formula, symmetry, system, functional, remark, result, experimental value
Zr5C2N3, R-3m, "Hf substituting for Zr (site 3 of 3), 6.67% Hf", DFT-PBEsol, -, unit cell dimension a 3.257 Å; c-axis length 39.74 Å; ⟨d⟩ from the doped site to its 6 NNs 2.238 Å; relative change in volume per atom -0.246 %, -
trigonal ordered In0.5Ga0.25Al0.25N, P3m1, "silicon substituting for aluminum, 1 in 4", DFT-PBE, -, unit cell dimension a 3.354 Å; c-axis length 11.09 Å; ⟨d⟩ from the doped site to its 4 NNs 1.851 Å; relative change in volume per atom -0.234 %, -
tetragonal zirconium(IV) oxide (ZrO2), P4_2/nmc, -, DFT-PBEsol, doubtful, unit cell dimension a 3.576 Å; c-axis length 5.166 Å; average nearest-neighbor distance 2.068 Å, "a = 5.11 Å (tetragonal, face-centred fluorite-type cell)"
Cu2WS2Se2, Fmm2, -, PBE+D3(BJ), -, unit cell dimension a 7.622 Å; b-axis length 7.815 Å; c-axis length 10.17 Å; mass density 5.841 g/cm³; average nearest-neighbor distance 2.298 Å; average spacing between adjacent layers 5.087 Å, -
indium monophosphide (InP), -, -, DFT-PBEsol, -, unit cell dimension a 5.874 Å, a = 5.87 Å (300 K)
orthorhombic indium(II) sulfide (InS), Pnnm, "arsenic substituting for sulfur, 12.5% As", DFT-PBE, -, unit cell dimension a 4.809 Å; b-axis length 10.67 Å; c-axis length 4.041 Å; ⟨d⟩ from the doped site to its 3 NNs 2.673 Å; relative change in volume per atom 0.749 %, -
RbMnSb, P4/nmm, "Zn substituting for Mn, under -1.5% of biaxial strain in the (001) plane (on the ordered crystal's own axes), 1 in 8", DFT-PBEsol, -, unit cell dimension a 4.497 Å; c-axis length 8.712 Å; ⟨d⟩ from the doped site to its 4 NNs 2.736 Å; relative change in volume per atom -0.113 %, -
tetragonal Zr2Co2In, P4/mbm, "sodium substituting for zirconium, 8.33% Na", DFT-PBE, -, unit cell dimension a 7.190 Å; c-axis length 3.325 Å; ⟨d⟩ from the doped site to its 6 NNs 2.811 Å; relative change in volume per atom 0.509 %, -
orthorhombic LiAuS, Fddd, "zinc substituting for lithium, 1 in 8", DFT-r2SCAN, -, unit cell dimension a 8.784 Å; b-axis length 9.229 Å; c-axis length 11.24 Å; ⟨d⟩ from the doped site to its 4 NNs 2.382 Å; relative change in volume per atom -0.381 %, -
monoclinic IrPt2PdSi4, Pm, "aluminum substituting for silicon (site 4 of 4), 12.5% Al", DFT-PBE, -, unit cell dimension a 5.592 Å; b-axis length 3.528 Å; c-axis length 6.131 Å; ⟨d⟩ from the doped site to its 8 NNs 2.648 Å; relative change in volume per atom 0.553 %, -
Pb3Se2Te, Immm, -, DFT-PBE, -, unit cell dimension a 4.465 Å; b-axis length 6.347 Å; c-axis length 13.41 Å; mass density 7.925 g/cm³; average nearest-neighbor distance 3.113 Å; minimum interatomic distance 3.093 Å, -
triclinic ordered Hf1.5Zr1.5CN, P1, "sulfur substituting for nitrogen (next to 4 Hf and 2 Zr), 1 in 6", DFT (LDA), -, unit cell dimension a 3.272 Å; b-axis length 5.668 Å; c-axis length 8.012 Å; ⟨d⟩ from the doped site to its 6 NNs 2.422 Å; relative change in volume per atom 2.583 %, -
Sc2ZrAs2Se2, Pmmm, -, DFT (LDA), -, unit cell dimension a 5.293 Å; b-axis length 5.307 Å; c-axis length 5.321 Å, -
orthorhombic ordered ZnS0.2Se0.6Te0.2, Imm2, -, DFT-PBEsol, -, unit cell dimension a 4.014 Å; b-axis length 4.015 Å; c-axis length 28.19 Å; mass density 5.289 g/cm³; average nearest-neighbor distance 2.432 Å; minimum interatomic distance 2.361 Å, -
rhombohedral CaPdF6, R-3, -, DFT-PBEsol, doubtful, unit cell dimension a 5.223 Å, "a = 5.19, c = 14.59 Å (LiSbF6 type)"
hexagonal WSSe, P-6m2, -, rev-vdW-DF2, -, unit cell dimension a 3.233 Å; c-axis length 12.75 Å, -
orthorhombic Ta2W3Mo2, Fmm2, "niobium substituting for tungsten (next to 4 Mo and 4 W), 8.33% Nb", DFT-PBEsol, -, unit cell dimension a 3.178 Å; b-axis length 4.520 Å; c-axis length 31.35 Å; ⟨d⟩ from the doped site to its 8 NNs 2.740 Å; relative change in volume per atom 0.381 %, -
TiNbN2, I41/amd, -, DFT-PBEsol, -, unit cell dimension a 4.299 Å; c-axis length 8.592 Å; mass density 7.059 g/cm³; average nearest-neighbor distance 2.116 Å; minimum interatomic distance 2.104 Å, -
tetragonal trisodium orthovanadate (Na3VO4), I-42m, "hafnium substituting for vanadium, under +2.4% of biaxial strain in the (001) plane, 1 in 4", DFT-PBEsol, -, unit cell dimension a 5.119 Å; c-axis length 9.427 Å; ⟨d⟩ from the doped site to its 4 NNs 1.945 Å; relative change in volume per atom 2.844 %, -
rhombohedral CoAl4, R-3m, "manganese substituting for cobalt, 14.3% Mn", DFT-PBE, -, unit cell dimension a 2.829 Å; c-axis length 32.24 Å; ⟨d⟩ from the doped site to its 6 NNs 2.550 Å; relative change in volume per atom 0.520 %, -
tetragonal GeSi5, I-4m2, "phosphorus substituting for silicon (site 1 of 3), 1 in 25", DFT-PBEsol, -, unit cell dimension a 3.859 Å; c-axis length 16.43 Å; ⟨d⟩ from the doped site to its 4 NNs 2.365 Å; relative change in volume per atom -0.766 %, -
ordered Ga0.5Al0.5Te, -, "two-dimensional crystal, under -0.8% of biaxial strain in its plane", DFT-PBEsol, -, unit cell dimension a 4.014 Å; thickness t measured between outermost atomic centres 5.091 Å, -
monoclinic ordered Hf0.8Ti0.2C, C2/m, "niobium substituting for hafnium (site 2 of 2), 1 in 12", DFT-r2SCAN, -, unit cell dimension a 5.607 Å; b-axis length 3.237 Å; c-axis length 13.29 Å; ⟨d⟩ from the doped site to its 6 NNs 2.264 Å; relative change in volume per atom -0.780 %, -
orthorhombic MnNiF4, Cmmm, "bismuth substituting for nickel, 1 in 4", DFT-PBEsol, -, unit cell dimension a 6.769 Å; b-axis length 6.898 Å; c-axis length 3.287 Å; ⟨d⟩ from the doped site to its 6 NNs 2.284 Å; relative change in volume per atom 8.697 %, -